Simulation summary

Task: estimate the LAK on r²SCAN geometries result for an O atom (bonded to 1 Ga and 2 Zn at 1.79 to 1.96 Å) in a-InGaZnO4 model prepared by cooling at 270 K/ps (quenched, defect-free, sample ID 7) (remark: such values missed their lab check; a learned potential made the glass).
Answer: quadrupole coupling C_Q of ¹⁷O 5.17 MHz